Formula, Symmetry, Case, Theory, Remark, Result
monoclinic Ga5As4Sb, Cm, "Pb_Ga (site 2 of 5), 1-in-15 replacement", r2SCAN, doubtful, lattice constant c 16.87 Å
orthorhombic Zr3AlN, Cmcm, "Hf_Zr (14-fold site), with 8.33% hafnium", r2SCAN, -, lattice constant a 3.367 Å; lattice constant b 11.54 Å; lattice constant c 8.964 Å; mean distance from the doped site to its 2 nearest neighbours 2.272 Å; change in volume per atom -0.431 %
Hf3SSe2Te3, R3, "sheet, 2 layers", BEEF-vdW, -, cleavage energy 0.2 J/m2
rhombohedral Sc4PtCu2Al, R-3m, "Ni_Cu, 1-in-8 replacement", HSE06, -, substitution energy -0.3 eV